AlInAsSb in R3m, (11-20) face, t_film = 8.6 Å / GGA-PBEsol / mean distance to the closest neighbouring atom: 2.567 angstrom / film thickness (nucleus to nucleus): 7.667 angstrom / separation of the closest pair of atoms: 2.463 angstrom
lanthanum scandium indium oxide (La2ScInO6) in P21/c, (0 1 0) face, t_film = 5.9 Å / GGA-PBEsol / mean distance to the closest neighbouring atom: 2.098 angstrom / film thickness (nucleus to nucleus): 4.758 angstrom / separation of the closest pair of atoms: 1.988 angstrom
NbWSi4 in P21/m, (010) surface, 9.1 Å film / GGA-PBEsol / mean distance to the closest neighbouring atom: 2.565 angstrom / film thickness (nucleus to nucleus): 6.995 angstrom / separation of the closest pair of atoms: 2.498 angstrom
intermetallic AuAgIn in R3m, (11-20) face, t_film = 6.2 Å / GGA-PBEsol / mean distance to the closest neighbouring atom: 2.725 angstrom / film thickness (nucleus to nucleus): 5.226 angstrom / separation of the closest pair of atoms: 2.673 angstrom
SrPtIn2 in Cmcm, (001) surface, 8.0 Å film / GGA-PBE / mean distance to the closest neighbouring atom: 2.860 angstrom / film thickness (nucleus to nucleus): 6.977 angstrom / separation of the closest pair of atoms: 2.773 angstrom
rhombohedral CrCl3 in R-3, free-standing 2D crystal, number of layers: 1 / r²SCAN+rVV10 / mean distance to the closest neighbouring atom: 2.346 angstrom / geometric thickness (center to center of the outermost atoms): 2.671 angstrom / cell length a: 5.967 angstrom
palladium nickel silicide (PdNiSi2) in P21, (1 0 0) face, t_film = 9.0 Å / GGA-PBEsol / mean distance to the closest neighbouring atom: 2.352 angstrom / film thickness (nucleus to nucleus): 8.079 angstrom / separation of the closest pair of atoms: 2.309 angstrom
platinum nickel silicide (PtNiSi2) in Pmc21, (0 1 0) face, t_film = 17.2 Å / DFT-LDA / mean distance to the closest neighbouring atom: 2.295 angstrom / film thickness (nucleus to nucleus): 15.88 angstrom / separation of the closest pair of atoms: 2.240 angstrom
titanium nickel silicide (TiNiSi2) in Pmn21, (1 0 0) face, t_film = 7.6 Å / GGA-PBE / mean distance to the closest neighbouring atom: 2.403 angstrom / film thickness (nucleus to nucleus): 5.984 angstrom / separation of the closest pair of atoms: 2.315 angstrom
copper tin oxide (CuSnO2) in P4mm, free-standing 2D crystal, 3 ML / PBE+D3(BJ) / mean distance to the closest neighbouring atom: 2.028 angstrom / geometric thickness (center to center of the outermost atoms): 9.983 angstrom / average layer-to-layer distance: 4.225 angstrom
tungsten germanide (WGe2) in I4/mmm, (0 0 1) face, t_film = 8.2 Å / GGA-PBEsol / mean distance to the closest neighbouring atom: 2.667 angstrom / film thickness (nucleus to nucleus): 6.826 angstrom / separation of the closest pair of atoms: 2.657 angstrom
BaIn4, (100) film, about 7 Å thick, with Al for the outermost In / GGA-PBEsol / mean distance to the closest neighbouring atom: 2.979 angstrom / geometric thickness (center to center of the outermost atoms): 4.876 angstrom / distance from a substituted site to the nearest host atom in the film: 2.793 angstrom
intermetallic Au2Cu2InSn in I4mm, (1 0 0) face, t_film = 4.0 Å / GGA-PBEsol / mean distance to the closest neighbouring atom: 2.597 angstrom / film thickness (nucleus to nucleus): 2.503 angstrom / separation of the closest pair of atoms: 2.516 angstrom
scheelite-type WPbO4 in I41/a, (0 0 1) face, t_film = 6.0 Å / GGA-PBEsol / mean distance to the closest neighbouring atom: 1.929 angstrom / film thickness (nucleus to nucleus): 4.307 angstrom / separation of the closest pair of atoms: 1.770 angstrom
GdCuAs2 in P4/nmm, (100) surface, 3.9 Å film / GGA-PBE / mean distance to the closest neighbouring atom: 2.582 angstrom / film thickness (nucleus to nucleus): 3.421 angstrom / separation of the closest pair of atoms: 2.448 angstrom
sodium niobium oxide (NaNbO3) in R3c, (11-20) face, t_film = 5.5 Å / GGA-PBEsol / mean distance to the closest neighbouring atom: 1.970 angstrom / film thickness (nucleus to nucleus): 4.332 angstrom / separation of the closest pair of atoms: 1.780 angstrom
alpha-Bi, (10-11) face, t_film = 15.1 Å / GGA-PBE / mean distance to the closest neighbouring atom: 3.115 angstrom / film thickness (nucleus to nucleus): 13.36 angstrom / separation of the closest pair of atoms: 3.112 angstrom
ScTaGe4 in F222, (110) surface, 8.8 Å film / GGA-PBEsol / mean distance to the closest neighbouring atom: 2.573 angstrom / film thickness (nucleus to nucleus): 8.136 angstrom / separation of the closest pair of atoms: 2.483 angstrom
wurtzite InSb in P63mc, (11-20) surface, 7.0 Å film / GGA-PBE / mean distance to the closest neighbouring atom: 2.858 angstrom / film thickness (nucleus to nucleus): 5.194 angstrom / separation of the closest pair of atoms: 2.839 angstrom
manganese molybdenum oxide (MnMoO4) in P2/c, (0 0 1) face, t_film = 4.7 Å / DFT-LDA (remark: not the ground state) / mean distance to the closest neighbouring atom: 1.837 angstrom / film thickness (nucleus to nucleus): 3.985 angstrom / separation of the closest pair of atoms: 1.809 angstrom
BaMgC2O6 in R-3m, (11-20) surface, 10.2 Å film / GGA-PBE / mean distance to the closest neighbouring atom: 1.509 angstrom / film thickness (nucleus to nucleus): 9.472 angstrom / separation of the closest pair of atoms: 1.267 angstrom
ordered Mg0.75Zn0.25O in C2/m, (0 1 0) face, t_film = 7.6 Å / GGA-PBE / mean distance to the closest neighbouring atom: 2.047 angstrom / film thickness (nucleus to nucleus): 6.005 angstrom / separation of the closest pair of atoms: 1.987 angstrom
rock-salt ScBi in Fm-3m, (001) surface, 18.0 Å film / GGA-PBEsol / mean distance to the closest neighbouring atom: 2.939 angstrom / film thickness (nucleus to nucleus): 15.20 angstrom / separation of the closest pair of atoms: 2.877 angstrom
ordered Al0.5Ga0.5As in P-4m2, (1 0 0) face, t_film = 14.3 Å / GGA-PBE / mean distance to the closest neighbouring atom: 2.476 angstrom / film thickness (nucleus to nucleus): 12.69 angstrom / separation of the closest pair of atoms: 2.445 angstrom